[r2SCAN] Si dangling bond back-bonded to two O atoms and one Si atom near the SiO₂/Si₀.₇₅Ge₀.₂₅(110) interface (Si₀.₇₅Ge₀.₂₅ strained to Si), 1.4 Å into the amorphous SiO2 from interface 1, total charge 0, reaction: Si• + H2 → Si-H + H (remark: one path at one site in one model; the released atom ends up bonded, not free; the same calculation in HSE06 missed its lab check): energy of the initial state with respect to the neutral dangling bond plus free H₂ = 0.09 eV, ΔETS vs. DB⁰ + H₂(g) = 0.93 eV, final-state energy on the reaction path, measured from the unreacted neutral dangling bond and isolated H₂ = 0.08 eV, reaction energy from isolated reactants to isolated products = 0.85 eV